Task: estimate the r²SCAN+rVV10 result for the reaction O-H* + GaI3 → O-GaI2* + HI (first ligand exchange) on hydroxylated β-Ga2O3(010) surface (5.8 terminal OH nm⁻², 5.8 bridging OH nm⁻²) (1.37 nm² cell).
Answer: zero-point correction to the activation barrier (from the adsorbed state) -0.17 eV, zero-point correction to the transition-state energy (relative to the separated reactants) -0.14 eV, zero-point correction to the adsorption energy before reaction 0.02 eV and zero-point correction to the reaction energy (from the separated reactants to the separated products) -0.14 eV

Task: estimate the TASK on r²SCAN geometries result for Hf-doped MgZnO2 (Pmc2₁), 12.5% Hf_Zn, 2.6×10²¹ cm⁻³ (ordered alloy, periodic array of neutral dopants, at the undoped r2SCAN lattice, no spin-orbit coupling) (remark: not checked against measurements; the host is distorted throughout the cell).
Answer: theoretical mean energy of the impurity band in the gap (above the valence band edge) 2.88 eV, theoretical bottom of the impurity band in the gap (above the valence band edge) 2.43 eV, theoretical top of the impurity band in the gap (above the valence band edge) 3.06 eV, filling of the impurity band in the gap 100 %, share on Hf of the impurity band in the gap 2 % and share on Hf's neighbors of the impurity band in the gap 1 %

Q: What does HSE06-D3//r²SCAN+rVV10 give for OH adsorbed on AlN(0001), with OH on three in four of the top Al atoms and H2O on the rest (coverage 1.00 per nm², reacted: OH2 (with H from the surface, unbound)) (remark: not checked against measurements; the slab has an unscreened polarization field; the surface is metastable, as it has a lower form)?
A: The reactive adsorption energy from the gas (negative if exothermic) is -0.65 eV.

Q: What does rev-vdW-DF2 give for an ordered monolayer of the sulfonic acid C18H38O3S (R-SO3H → RSO3* + ½ H2, R = octadecyl) on bare Al(111) surface (3.63 molecules per nm², 1 per cell) (remark: this kind of calculation missed its lab check; such tilts were far too large)?
A: The tilt of the tails from the surface normal is 48 degrees.